* Zr₂Sn (100) surface in No. 139, 9.3 Å film: PBEsol density of states within about 0.2 eV of the Fermi level 1.241 states/eV per atom
* In₂Te (100) surface in No. 63, 6.5 Å film: r²SCAN+SOC density of states within about 0.2 eV of the Fermi level 0.328 states/eV per atom
* Sc₃SiSe (001) surface in No. 11, 15.1 Å film: HSE06 density of states within about 0.2 eV of the Fermi level 0.347 states/eV per atom
* LuFeNO in P4/mmm, (110) surface, 9.2 Å film: PBEsol density of states within about 0.2 eV of the Fermi level 0.538 states/eV per atom, spin polarisation near the Fermi level -71.17 %, largest spin moment on one atom 3.380 μB
* ZrMoSi (001) surface in No. 62, 8.2 Å film: HSE03 density of states within about 0.2 eV of the Fermi level 0.586 states/eV per atom
* LaHfAu₂Ga₂ (112̄0) surface in No. 187, 8.9 Å film: r²SCAN+SOC density of states within about 0.2 eV of the Fermi level 0.720 states/eV per atom
* Sr₈Ag (100) surface in No. 139, 13.7 Å film: r²SCAN+SOC density of states within about 0.2 eV of the Fermi level 1.278 states/eV per atom
* PtV₂S₆ in No. 12: LDA density of states within about 0.2 eV of the Fermi level 0.218 states/eV per atom
* Fe7Co2 in P-3m1, (10-10) surface, 10.3 Å film: PBEsol (remark: doubtful) density of states within about 0.2 eV of the Fermi level 0.779 states/eV per atom, spin polarisation near the Fermi level -10.94 %
* BaSr₄Zn in No. 123: r²SCAN+SOC density of states within about 0.2 eV of the Fermi level 1.276 states/eV per atom
* SnAsTe3 in R3m: vdW-DF2 density of states within about 0.2 eV of the Fermi level 0.481 states/eV per atom
* NbGeAs (100) surface in No. 129, 7.1 Å film: r²SCAN density of states within about 0.2 eV of the Fermi level 0.574 states/eV per atom
* Ca₃PtGa₃Sn₂ (101̄0) surface in No. 189, 6.2 Å film: v2-sregTM density of states within about 0.2 eV of the Fermi level 0.766 states/eV per atom
* PtTe₅ (100) surface in No. 10, 5.1 Å film: r²SCAN+SOC density of states within about 0.2 eV of the Fermi level 0.610 states/eV per atom
* YScPt in P-62m, (10-10) surface, 12.2 Å film: HSE06 density of states within about 0.2 eV of the Fermi level 0.864 states/eV per atom
* ZrAgAl (101̄0) surface in No. 189, 11.7 Å film: r²SCAN+SOC density of states within about 0.2 eV of the Fermi level 0.751 states/eV per atom
* MgIrGe in P4/nmm, (100) surface, 10.2 Å film: HSE12 density of states within about 0.2 eV of the Fermi level 0.231 states/eV per atom
* Sr₂AgGa (010) surface in No. 38, 4.5 Å film: r²SCAN (remark: doubtful) density of states within about 0.2 eV of the Fermi level 0.593 states/eV per atom
* PtAgCu₅Al (112̄0) surface in No. 160, 8.3 Å film: PBEsol density of states within about 0.2 eV of the Fermi level 0.414 states/eV per atom
* Mn₂Pd₆Ag (100) surface in No. 12, 16.4 Å film: r²SCAN (remark: not the ground state) density of states within about 0.2 eV of the Fermi level 0.533 states/eV per atom, spin polarisation near the Fermi level -20.04 %, largest spin moment on one atom 4.394 μB
* NbMo4Cr in P4/mmm, (110) surface, 8.8 Å film: HSE06 density of states within about 0.2 eV of the Fermi level 0.631 states/eV per atom
* RuNi (112̄0) surface in No. 156, 7.9 Å film: PBEsol density of states within about 0.2 eV of the Fermi level 1.690 states/eV per atom
* Pt₂Sn₃ (101̄1) surface in No. 167, 11.1 Å film: HISS (remark: doubtful) density of states within about 0.2 eV of the Fermi level 0.398 states/eV per atom
* La₂NiSn₄ (110) surface in No. 38, 6.4 Å film: HSE06 density of states within about 0.2 eV of the Fermi level 0.234 states/eV per atom
* ScMnGe (001) surface in No. 129, 13.4 Å film: vdW-DF2 density of states within about 0.2 eV of the Fermi level 0.552 states/eV per atom, spin polarisation near the Fermi level -31.07 %, largest spin moment on one atom 2.054 μB
* PtCu₂Al (010) surface in No. 12, 4.2 Å film: PBEsol density of states within about 0.2 eV of the Fermi level 0.668 states/eV per atom
* MgRuRhSi in No. 216: LDA density of states within about 0.2 eV of the Fermi level 0.310 states/eV per atom, mean Fermi velocity 7.403 10⁵ m/s
* WFe2Al in P4/mmm: r²SCAN density of states within about 0.2 eV of the Fermi level 0.829 states/eV per atom, mean Fermi velocity 2.835 10⁵ m/s
* Au₃In₄Sb₂ in No. 71: optB88-vdW (remark: doubtful) density of states within about 0.2 eV of the Fermi level 0.298 states/eV per atom
* HfPtPd₂ (100) surface in No. 139, 5.9 Å film: r²SCAN density of states within about 0.2 eV of the Fermi level 0.479 states/eV per atom
* Ti₄WGe₃ (101) surface in No. 140, 11.3 Å film: HSE06 density of states within about 0.2 eV of the Fermi level 0.489 states/eV per atom
* BaSr₂Au₆, thin film exposing the (101̄0) face, about 7 Å thick ({11-20} on the underlying hexagonal axes): r²SCAN density of states within about 0.2 eV of the Fermi level 0.254 states/eV per atom